DFT results

SiC (No. 187), ε_biax = +3.6% in the (0001) plane / r2SCAN+rVV10 / lowest optical phonon frequency at Γ (imaginary shown as negative): 62.57 cm⁻¹
Co4Mn3 (No. 166) / DFT (LDA) / ΔE_f: 0.00 eV/atom
Nb2ZrTi3N6 (No. 156), under 4 GPa / DFT-r2SCAN / unit-cell parameter a: 3.057 angstrom / c lattice constant: 15.15 angstrom / volumetric mass density: 6.834 g/cm³ / average nearest-neighbor distance: 2.147 angstrom / min. Ti–1NN distance: 2.106 angstrom / distance from Ti to its farthest first-shell neighbor: 2.148 angstrom
SiGe5N8 (Pm) / DFT-HSE06 / calculated direct band gap: 3.812 eV
SrTi2GeO6 (P4/mmm), at 4 GPa / mBJ / calculated bandgap energy: 2.90 eV
Ru6ThLaB4 (No. 191) / LDA (VWN) / density of electronic states g(E) within roughly 0.4 eV on either side of the Fermi level: 0.706 states/eV per atom
InZr3N4 (No. 221) / DFT-r2SCAN / VRH Poisson's ratio: 0.274 / v_L (polycrystal): 7.167 km/s / S-wave velocity of the polycrystalline material: 3.999 km/s / θ_D from the mean sound velocity: 573.3 K
Sn7Ge3Si2 (No. 156), -2.4% strain along the [1-100] axis, no transverse cell relaxation / DFT-PBE / calculated bandgap energy: 0.00 eV
VHfO4 (No. 7), biaxially strained by -3% in the (001) plane, cell otherwise fixed / DFT-PBEsol / density of electronic states g(E) within roughly 0.4 eV on either side of the Fermi level: 0.339 states/eV per atom / spin polarization P close to the Fermi level: 92.80 % / largest single-site spin moment (m_max): 0.966 Bohr magnetons / strain energy E_s: 31.70 meV/atom / ⟨σ_∥⟩ (tension positive): -16.71 GPa
PdFe4 (No. 139) / DFT-PBE / atomic volume: 12.7 Å3/atom
SnTiBa2O6 (No. 225) / DFT-PBEsol / atomic volume: 13.3 Å3/atom
Al4Ni3 (No. 12), under uniaxial strain of +1% in the [010] direction / MEAM (force field) (remark: doubtful: it relaxed to a cell whose proportions differ from the given one's by over 8%) / atomic volume: 14.0 Å3/atom